Simulation summary

formula & space group & method & remark & result \\
\hline
tetragonal VFe2Co & No. 123 & DFT (PBEsol) & doubtful & elastic constant C12 179.2 GPa; elastic constant C13 168.1 GPa; elastic constant C33 322.4 GPa; elastic constant C44 114.4 GPa; largest local spin magnetic moment μ_spin 1.787 Bohr magnetons \\
tetragonal CoPdNi & No. 107 & DFT (PBE) & - & elastic constant C12 86.70 GPa; elastic constant C13 152.6 GPa; elastic constant C33 243.8 GPa; elastic constant C44 111.3 GPa; largest local spin magnetic moment μ_spin 1.855 Bohr magnetons \\
trigonal MnZnSe2 & No. 164 & DFT (PBEsol) & - & elastic constant C12 57.87 GPa; elastic constant C13 49.24 GPa; elastic constant C33 119.0 GPa; elastic constant C44 14.74 GPa; largest local spin magnetic moment μ_spin 4.055 Bohr magnetons; ν_VRH 0.373 \\